crystal	space group	method	remark	ionisation energy [eV]
LaHo3S6(30-1) surface	#11	r2SCAN meta-GGA	4f levels left out	6.26
TaI2Br2(011) surface	#71	r²SCAN+rVV10	-	6.04
Er3Au3Sb4(110) surface	#220	r²SCAN+rVV10	4f levels left out	4.67
Al(NO3)3·6H2O(100) surface	#15	r2SCAN meta-GGA	-	7.02